Computed values

| crystal | system | functional | remark | gas-phase electronic part of the Gibbs energy barrier at 25 °C [kJ/mol] | continuum solvation part of the Gibbs energy barrier at 25 °C [kJ/mol] | zero-point part of the Gibbs energy barrier at 25 °C [kJ/mol] | thermal enthalpy part of the Gibbs energy barrier at 25 °C [kJ/mol] | entropic (-TΔS) part of the Gibbs energy barrier at 25 °C [kJ/mol] |
|---|---|---|---|---|---|---|---|---|
| the aqueous cleavage of the Si-O bond of Si(OSiH3)(OH)2-OSiH3 (a cluster model of SiO2) by water | 3 further explicit waters, in pure water, associative path | ωB97M-V/SMD//B3LYP-D4 | this method missed its lab check | 16.3 | 2.2 | 16.0 | -7.2 | 63.0 |
| aqueous cleavage of the Si-O bond of SiF3-OAs(OH)2 (a cluster model of arsenic-doped oxide) by acid hydrolysis with H3O⁺ | with 3 extra explicit water molecules and 1 M etchant, via an associative route | ωB97M-V/SMD//B3LYP-D4 | this method missed its lab check; probably too high, as the hydronium must stay beside the bond | 11.7 | -29.4 | 11.4 | -9.9 | 75.2 |